{"compound": "cubic AsGa", "system": "O_As–Te_As complex, charge +1, spin 1/2, about C1 symmetry, nucleus: As with 4 Ga at 2.42 to 2.46 Å, 2.46 Å from the atom with the most spin", "method": "r²SCAN on HSE06 geometries", "remark": "this charge is never the stable one", "eQV_zz/h at the ⁷⁵As nucleus [MHz]": -17.7, "Voronoi spin population of the atom [electrons]": 0.053}